Calculated properties

| compound | symmetry | theory | average DOS within approximately ±0.4 eV of the Fermi level [states/eV per atom] | spin polarization P close to the Fermi level [%] | highest spin moment of any atom [Bohr magnetons] |
|---|---|---|---|---|---|
| rhombohedral CoCu2Al4 | R-3m, No. 166 | PBEsol | 0.481 | -13.01 | 0.598 |